Calculated properties

Compound & Space group & Method & ΔE$_{hull}$ [meV/atom] & Cohesion energy [eV per atom] & Calculated density [g/cm3] \\
\hline
C$_{12}$H$_{14}$N$_{4}$ & #2 & r²SCAN+rVV10 & 167 & 4.86 & 1.51 \\